Q: What does r²SCAN give for BaFeCoAs2 (I-4m2)?
A: The magnetization M is 0.00 μB/atom.

Task: estimate the r2SCAN+rVV10 result for NpTeI (Pmmn).
Answer: magnetization M 0.00 μB/atom

Q: What does r²SCAN give for NaPbN (P-1)?
A: The magnetization M is 0.00 μB/atom.

Q: What does r2SCAN+U+rVV10 give for TlMn3Br8 (R-3m)?
A: The magnetization M is 1.22 μB/atom.